Formula & Space group & Method & Remark & Highest phonon wavenumber at q = 0 (without LO–TO splitting) [cm^-1] \\
\hline
Ba$_2$YLuAu$_2$Te$_6$ & C2/m & DFT-PBEsol & without LO-TO splitting & 161 \\
AgIn$_2$Sb & P4/mmm & MACE-MPA-0 (machine-learned potential) & without LO-TO splitting & 126 \\